According to transition-state theory on r2SCAN+rVV10 (no better than guessing on published processes), the initial uptake of TaCl5 after the inhibitor aniline (100 Pa; a full layer wherever it stays) on bare Cu(111) versus methylated amorphous SiO2 (a model of SiOCH), with 2.8 Si-CH3 and 1.4 OH per nm² (precursor at 10 Pa) (remark: this method missed its lab check on sticking probabilities; first steps on ideal surfaces, not a film's selectivity; one patch of a glass that a learned potential made; the slab may have a lower form; this approach missed its lab check on selectivity; uptake on SiOCH is rough) has an orders of magnitude by which uptake on Cu(111) is faster than on SiOCH at 250 °C of -25.1.